the (0 0 1) Ti$_{3}$Cr$_{2}$N$_{5}$ surface [Immm] (14.6 Å thick film) was studied in MS-PBEl, where its magnetic moment equals 0.46 μB per atom.
the (0 0 1) ZrFe$_{4}$Si$_{2}$ surface [P4$_{2}$/mnm] (7.3 Å thick film) was studied in r2SCAN, where its magnetic moment equals 1.43 μB per atom.
the (0 1 0) CoPt$_{5}$ surface [Cmmm] (5.8 Å thick film) was studied in r2SCAN, where its magnetic moment equals 0.58 μB per atom.
the (11$\bar{2}$0) LaCrAs$_{2}$ surface [R$\bar{3}$m] (8.0 Å thick film) was studied in PBEsol, where its magnetic moment equals 0.72 μB per atom.
Mn2HfWO8 [Cmmm] was studied in LDA+U (remark: not the ground state), where its magnetic moment equals 0.67 μB per atom.
the (0 0 1) orthorhombic perovskite ScVO$_{3}$ surface (10.0 Å thick film) was studied in PBEsol, where its magnetic moment equals 0.40 μB per atom.
Within HSE06, the (1 0 1) Fe$_{3}$B$_{2}$ surface [P4/mbm] (5.0 Å thick film) is found to have a magnetic moment of 1.58 μB per atom.
the (1 1 0) Rh$_{2}$NiGe surface [Fm$\bar{3}$m] (6.2 Å thick film) was studied in r2SCAN, where its magnetic moment equals 0.42 μB per atom.
the (1 1 0) FePdNi$_{4}$ surface [C2/m] (12.8 Å thick film) was studied in r2SCAN, where its magnetic moment equals 1.09 μB per atom.
Within mBEEF, the (110) surface of WMo2Co2 [I4mm] (8.8 Å film) is found to have a magnetic moment of 0.36 μB per atom.
Within HSEsol, CaMgRu$_{2}$O$_{6}$ [P312] (remark: not the ground state) is found to have a magnetic moment of 0.20 μB per atom.
Within TM, the (0001) surface of MnFe3 [P63/mmc] (9.7 Å film) is found to have a magnetic moment of 3.05 μB per atom.
Within r²SCAN+rVV10, the (1 1 0) VMnRuCo surface [F$\bar{4}$3m] (4.1 Å thick film) (remark: doubtful) is found to have a magnetic moment of 1.10 μB per atom.
Within vdW-DF-cx, the (1 0 0) HfVO$_{4}$ surface [C2/m] (18.1 Å thick film) is found to have a magnetic moment of 0.17 μB per atom.
A (101) slab of Ti$_{3}$RuZn$_{2}$ (t$_{film}$ ≈ 9 Å, surface ∥ parent {310}_cubic, outermost Ti → Nb) was studied in r2SCAN, where its magnetic moment equals 0.12 μB per atom.
Within r2SCAN, FeCoPt5Ni3 [Cm] is found to have a magnetic moment of 0.99 μB per atom.